DFT results

At the transition-state theory on HSE06-D3(BJ)//r²SCAN+rVV10 level, the reaction N-H* + SnCl4 → N-SnCl3* + HCl on a-Si3N4 with an areal density of 4.3 per nm² for NH2 and 4.3 per nm² for NH (1.16 nm² cell, gas at 10 Pa) (remark: not checked against measurements; its edge-sharing tetrahedra may be unusually reactive; one patch of a glass that a learned potential made; the slab has a lower form) shows an Arrhenius desorption energy E_des of the gaseous product, T = 250 °C of 0.37 eV and a decadic logarithm of the rate constant for release of the gaseous product from the surface in s⁻¹ at 250 °C of 11.3.

At the transition-state theory on ωB97M-V//r²SCAN+rVV10 level, the reaction F* + aniline → NHPh* + HF on amorphous Al2O3 slab terminated by 7.2 F per nm² (1.11 nm² cell, gas at 10 Pa) (remark: not checked against measurements; one patch of a glass that a learned potential made; the slab has a lower form) shows an Arrhenius desorption energy E_des of the gaseous product, T = 250 °C of 0.29 eV and a decadic logarithm of the rate constant for release of the gaseous product from the surface in s⁻¹ at 250 °C of 12.4.

According to transition-state theory on optB88-vdW//r²SCAN+rVV10, the reaction O-H* + Ru(EtCp)2 → O-Ru(EtCp)* + EtCpH (Ru(EtCp)2 = bis(ethylcyclopentadienyl)ruthenium) at a full inhibitor layer of bis(dimethylamino)dimethylsilane (bound by SiMe2(NMe2)2 + H* → SiC4H12N* + C2H7N; 1.7 per nm²) on amorphous HfO2 surface with an OH density of 6.7 nm⁻² (1.19 nm² cell, gas at 10 Pa) (remark: not checked against measurements; a surface atom is drawn up, over an unknown barrier; one patch of a glass that a learned potential made; the separated products may be too high; with estimated vibrations) has an Arrhenius desorption energy E_des of the gaseous product, T = 250 °C of 0.75 eV and a decadic logarithm of the rate constant for release of the gaseous product from the surface in s⁻¹ at 250 °C of 11.5.

According to transition-state theory on rev-vdW-DF2//r²SCAN+rVV10, the reaction O-H* + Zr(NMe2)4 → O-Zr(NMe2)3* + HNMe2 (with further changes of bonds; Zr(NMe2)4 = tetrakis(dimethylamido)zirconium) on amorphous SiO2 surface with an OH density of 4.1 nm⁻² (1.45 nm² cell, gas at 10 Pa) (remark: not checked against measurements; an upper limit; one patch of a glass that a learned potential made; other bonds change too; the slab has a lower form) has an Arrhenius desorption energy E_des of the gaseous product, T = 250 °C of 1.01 eV and a decadic logarithm of the rate constant for release of the gaseous product from the surface in s⁻¹ at 250 °C of 7.7.